Computed values

Sr5(BO3)3F [Pnma] by r²SCAN -> number of 2p electrons per boron atom in filled states 1.0, occupied B 2p band center relative to the valence band maximum -3.86 eV, number of 2p electrons per oxygen atom in filled states 5.1, occupied O 2p band center relative to the valence band maximum -2.21 eV, number of 2p electrons per fluorine atom in filled states 5.8, occupied F 2p band center relative to the valence band maximum -3.13 eV
GeMoTe6 [C2/m, no. 12] by r2SCAN+rVV10 -> ⟨V_Bader⟩(Ge) 18.1 Å3, ⟨V_Bader⟩(Mo) 15.9 Å3, ⟨V_Bader⟩(Te) 32.8 Å3
SrV3O7 [Pnma] by r2SCAN+U shifted to the HSE06 gap -> long-wavelength limit of the optical refractive index n_∞ 1.92, electronic dielectric constant 3.69, optical constant n at 589 nm 1.96, Δn (long-wavelength limit) 0.230, birefringence Δn at 589 nm 0.241, Abbe's number 32
La6SiTe5 [C2/m, no. 12] by r2SCAN+rVV10 -> number of 5d electrons per lanthanum atom in filled states 2.1, number of 4f electrons per lanthanum atom in filled states 0.2, occupied La 4f band centre relative to E_F -2.11 eV, number of 3p electrons per silicon atom in filled states 3.0, occupied Si 3p band centre relative to E_F -1.68 eV, number of 5s electrons per tellurium atom in filled states 1.6